Computed values

clean CoSi2(111) surface with Si–Co–Si trilayer termination, surface Co atom (bonded to 7 Si, and to Hf of the adsorbate; 0.6 Å below the adsorbate-free surface's top heavy atom; one of 3 alike) beside reacted HfCl4 (split into Cl3Hf (on Co and Si) and Cl (on Co and Si)), coverage = 0.91/nm2 | r2SCAN on r2SCAN+rVV10 geometries (remark: other products may be lower) | atoms-in-molecules (AIM) charge on Co in the ground state -1.08 e | QTAIM charge of Co in the presence of the core hole, including the hole's charge -0.80 e | spread of the Co 2p3/2 initial-state shifts across like atoms (highest minus lowest) 0.10 eV